Computed values

When Cd3 S1 Se1 Te1 in Cc, No. 9 is calculated with PBE, the electron effective mass is 0.07 electron masses.
We ran PBE on ferroelectric LiTaO$_3$ in R3c, rhombohedral (+1.5% [11-20] uniaxial strain, lateral dimensions fixed) and found that its electron effective mass is 0.94 electron masses.
When CsO in Immm, orthorhombic (+2% axial strain in the [001] direction) is calculated with PBEsol, the electron effective mass is 0.58 electron masses.
We ran PW91 on Rb2PtC2 in P-3m1 (on the lattice of K2PtC2) and found that its electron effective mass is 0.31 electron masses.
We ran PW91 on Mg2Hg3Zn3S8 in P3m1 and found that its electron effective mass is 0.11 electron masses.
We ran PBEsol on a 2D sheet of GaGe$_2$SbS$_5$ (remark: doubtful) and found that its electron effective mass is 0.92 electron masses.
When Zn$_2$SSe in P3m1, trigonal (+0.8% equibiaxial strain in (0001)) is calculated with LDA, the electron effective mass is 0.13 electron masses.
We ran PBE on a 2D sheet of HfSn$_3$Se$_6$S$_2$ (biaxial strain ε$_∥$ = -0.75%) (remark: doubtful: the gap is so narrow that the bands may be inverted) and found that its electron effective mass is 0.35 electron masses.
When NaCrSSe in R3m, rhombohedral is calculated with PBE, the electron effective mass is 0.44 electron masses.
When Ga$_3$ScAl$_2$N$_6$ in P31m, trigonal (-0.5% equibiaxial strain in (0001)) is calculated with SCAN, the electron effective mass is 0.25 electron masses.
We ran r2SCAN on Cs2SrV4O12 in P4/mmm and found that its electron effective mass is 2.39 electron masses.
When GeSi$_3$O$_8$ in P2/m, monoclinic (-2% equibiaxial strain in (010)) is calculated with PBEsol, the electron effective mass is 0.48 electron masses.
When In$_3$GaAlN$_5$ in Cm, monoclinic is calculated with PBEsol, the electron effective mass is 0.11 electron masses.
We ran PBE on PbGeSiO$_6$ in P2, monoclinic (keeping the SnGeSiO$_6$ lattice) and found that its electron effective mass is 0.68 electron masses.
When LuScInN$_3$ in Imm2, orthorhombic is calculated with PBEsol, the electron effective mass is 0.36 electron masses.
When Zn$_5$HgS$_6$ in P3m1, trigonal is calculated with LDA, the electron effective mass is 0.14 electron masses.
When PbFCl-type BaFI (-2.25% axial strain in the [110] direction) is calculated with r2SCAN (remark: doubtful: it relaxed to a cell whose proportions differ from the given one's by over 8%), the electron effective mass is 0.48 electron masses.
When Y3Sc2InN6 in P2/m (+1.5% uniaxial strain along [100], other dimensions held) is calculated with PW91, the electron effective mass is 0.27 electron masses.
When CdInGaTe$_4$ in P222, orthorhombic is calculated with PBEsol+D3(BJ), the electron effective mass is 0.11 electron masses.
When Ba2CaTeO6 in Fm-3m is calculated with r2SCAN+SOC, the electron effective mass is 0.48 electron masses.
When Ag2TeO3 in C2/m (-3% uniaxial strain along [100], other dimensions held) is calculated with PBEsol, the electron effective mass is 1.08 electron masses.
When In4GaP4As in Cm is calculated with PBE, the electron effective mass is 0.04 electron masses.
We ran PBEsol on Ba$_2$WTeO$_8$ in I-4, tetragonal and found that its electron effective mass is 0.93 electron masses.
We ran PBE on In$_2$GaAlN$_4$ in P3m1, trigonal ((0001) biaxial strain, ε$_∥$ = +1%, ε$_⊥$ = 0) and found that its electron effective mass is 0.09 electron masses.
When Al$_4$PAs$_3$ in P-43m, cubic is calculated with r2SCAN, the electron effective mass is 0.30 electron masses.
We ran PBE+D3(BJ) on K6MgTe4 in P63mc and found that its electron effective mass is 0.27 electron masses.
We ran PBE on LuScSi$_2$O$_7$ in C2, monoclinic and found that its electron effective mass is 2.44 electron masses.
When NaAuC$_2$N$_2$ in R-3, rhombohedral (external pressure of 2.5 GPa) is calculated with r2SCAN+rVV10, the electron effective mass is 0.14 electron masses.
We ran PBE+D4 on GaAl$_5$As$_6$ in Pmm2, orthorhombic and found that its electron effective mass is 0.10 electron masses.
When WMoS$_2$Se$_2$ in P3m1, trigonal is calculated with LDA, the electron effective mass is 0.50 electron masses.
We ran rev-vdW-DF2 on GeBiSbTe₄ in R3m (biaxially strained by -1% in the (0001) plane) (remark: doubtful: the gap is so narrow that the bands may be inverted) and found that its electron effective mass is 0.12 electron masses.
We ran rev-vdW-DF2 on Sc$_2$Se$_2$Te in R3m, rhombohedral (remark: doubtful: the gap is so narrow that the bands may be inverted) and found that its electron effective mass is 0.45 electron masses.